| formula | space group | case | functional | remark | result |
|---|---|---|---|---|---|
| Sc,V-codoped polar orthorhombic ZrO2 (Pca2₁) with 6.25% Sc and 6.25% V on the cation sites | - | stress-free, one quasi-random Zr28Sc2V2O64 cell, single domain, axis 1 the long one and 3 along the polarization as counted from fluorite | r²SCAN | not checked against measurements | piezoelectric constant d33 -2.5 pm/V; piezoelectric constant d31 -6.7 pm/V; piezoelectric constant d32 -3.7 pm/V; piezoelectric constant d15 -10.8 pm/V; piezoelectric constant d24 9.0 pm/V; piezoelectric constant d33,f of a clamped film (along c) -5.22 pm/V |
| AlOs | #221 | Os self-interstitial | r²SCAN | a host atom left its site as it relaxed | relaxation volume (216-site supercell) 29.6 Å³; distance from the defect atom to the nearest Al atom 2.18 Å; Bader charge of the Os defect atom -1.49 e |
| amorphous InGaZnO4 (cooled at 270 K/ps) | - | O atom (bonded to 1 In, 1 Ga and 1 Zn; 2.73 Å from the defect) at an O vacancy holding one H (charge -1; as H on metal; the missing O was bonded to 1 In, 1 Ga and 2 Zn; nearest metals Zn at 1.8 Å, In at 2.0 Å, Ga at 2.2 Å, Zn at 2.3 Å and In at 3.4 Å) | r²SCAN | not checked against measurements; a learned potential made the glass; it may ionize in a larger cell; metals trap two of the electrons, and in HSE06 such forms are almost never as stable as charge +1; includes a lasting rearrangement of the glass; without the cell's charged background, about 0.2 eV higher per unit of positive charge; with the core hole its sign may differ | initial-state O 1s binding-energy shift (relative to its element's mean in the defect-free film) 0.18 eV; initial-state O 1s binding-energy shift (relative to the same atom without the defect) -0.18 eV |
| reaction of adsorbed cyclo[C(CH2CH3)CCHCHCH] with adsorbed O to adsorbed cyclo[C(CHCH3)CCHCHCH] and OH on Ru(10-15) | - | - | harmonic transition-state theory on optB88-vdW//rev-vdW-DF2 | the same calculation in rev-vdW-DF2 missed its lab check on barriers | log10 of the forward rate constant in s⁻¹ (200 °C, per site at unit coverages) 0.3; log10 of the forward rate constant in s⁻¹ (300 °C, per site at unit coverages) 2.5; log10 of the forward rate constant in s⁻¹ (400 °C, per site at unit coverages) 4.1; log10 of the backward rate constant in s⁻¹ (300 °C, per site at unit coverages) 3.1 |
| monoclinic HfO2 | P21/c | F on O's site next to interstitial H, on the O site with 3 Hf neighbours at a mean 2.08 Å, net spin 1 μB at charge +1 and 0 μB at charge 0, in a metastable form at charge +1 | HSE | one charge is never the lowest (negative U); one vibration describes it poorly; the host also self-traps holes; such barriers missed their lab check, and real ones can be far lower | classical capture barrier from the configuration-coordinate curves (hole capture at charge 0) 0.09 eV; Marcus capture barrier (hole capture at charge 0) 0.00 eV |
| C2H4/CoSi(100) with mixed Co/Si termination | - | - | detailed balance with unit sticking on rev-vdW-DF2 | this method missed its lab check on binding energies | log10 of the desorption rate constant in s⁻¹ (200 °C) 2.9; log10 of the desorption rate constant in s⁻¹ (300 °C) 5.2; log10 of the desorption rate constant in s⁻¹ (400 °C) 6.8 |
| Si⁻ formation from gaseous Si(CF3) by electron attachment with loss of neutral CF3 | - | - | B2GP-PLYP-D3(BJ)//ωB97X-D3(BJ) | not checked against measurements | thermochemical threshold energy at 0 K 1.50 eV |
| amorphous InGaO_x (In/Ga = 1/5) | - | Ga atom (bonded to 4 O; 2.98 Å from the defect) at interstitial H (charge -1; as a hydroxyl; nearest metals Ga at 2.3 Å, Ga at 2.4 Å, In at 2.6 Å, Ga at 2.8 Å and Ga at 3.0 Å) | LAK on r²SCAN geometries | such values missed their lab check; a learned potential made the glass; metals trap two of the electrons, and in HSE06 such forms are almost never as stable as charge +1 | quadrupole coupling C_Q of ⁷¹Ga 11.6 MHz |
| the reaction AlBrCl3* → AlBrCl2* + Cl* on Al-terminated Al3Ta(110) | - | - | RPBE//rev-vdW-DF2 | this method puts whole depositions too far uphill | reaction energy (each species adsorbed separately) -0.34 eV |
| gaseous SiCl3OC(CH3)(CHC(CH3)(O)) | - | - | PBE0-D3(BJ) | - | Si-O distance 1.72 Å; shortest Si-Cl distance 2.060 Å; longest Si-Cl distance 2.12 Å |
| AlSb | #216 | Mo-on-Al substitution | HSE | - | highest stable charge 1 e |
| hydroxylated β-Ga2O3(010) surface with 5.8 terminal and 5.8 bridging OH groups per nm² | - | band of the O-H stretch of hydrogen-bonded OH bonded to two Ga (the 2nd highest in wavenumber of 4 such; 2 modes per cell), 1.4 nm² cell | r²SCAN+rVV10 | noisy force constants | Cartesian force constant between the bond's two atoms (along the bond) 37.7 eV/Å² |
| dissociation of adsorbed CH2C(CH2)NH into CH2C(CH2)N* and H* on Al-terminated θ-CuAl2(001) | - | - | harmonic transition-state theory on RPBE//rev-vdW-DF2 | the surface itself rearranges | log10 of the forward rate constant in s⁻¹ (200 °C) -1.2; log10 of the forward rate constant in s⁻¹ (300 °C) 1.3; log10 of the forward rate constant in s⁻¹ (400 °C) 3.1; log10 of the backward rate constant in s⁻¹ (300 °C, per site at unit coverages) 0.2 |
| gaseous TaI3 | - | name: tantalum triiodide | ωB97X-D3(BJ) | a ground state's spin is unsure | zero-point energy 0.047 eV |
| amorphous SiO2 with 4.1 OH/nm² | - | HfI4 adsorbed on a full inhibitor layer of trimethoxy(propyl)silane (bound by Si(nPr)(OMe)3 + H* → SiC5H13O2* + CH4O; 2.8 per nm²), less one molecule per cell,, 1.45 nm² cell | transition-state theory on HSE06-D3(BJ)//r²SCAN+rVV10 | not checked against measurements; one patch of a glass that a learned potential made; the slab has a lower form; with estimated vibrations | Arrhenius activation energy of molecular desorption (250 °C) 1.59 eV; log10 of the rate constant of molecular desorption in s⁻¹ (150 °C) -0.9; log10 of the rate constant of molecular desorption in s⁻¹ (250 °C) 2.7; log10 of the rate constant of molecular desorption in s⁻¹ (350 °C) 5.2 |
| otherwise H-covered Si(110) | - | band of the rock of SiH3 bonded to Si (mixed with the rock of SiH2 bonded to two Si; 2 modes per cell) at the reacting site before the step Si2H5* → SiH* + SiH4(g) (at two bonded surface atoms (Si-Si2H5 and Si-H)), 1.3 nm² cell | rev-vdW-DF2 | not checked against measurements | infrared intensity (per cell, field normal to the surface) 15 km/mol |